Simulation summary

| formula | system | method | remark | energy relative to the wurtzite phase [meV per formula unit] |
|---|---|---|---|---|
| layered hexagonal (held flat) ZnO with Li on 8.33% of the cation sites and Al on 8.33% of the cation sites | stress-free, one quasi-random Zn40Li4Al4O48 cell | HSE06 on r2SCAN+rVV10 geometries | not checked against measurements | 86.8 |
| rock salt AlN with Be on 25% of the cation sites and Si on 25% of the cation sites | stress-free, one quasi-random Al24Be12Si12N48 cell | LDA | the same calculation in r2SCAN+rVV10 missed its lab check | 428.6 |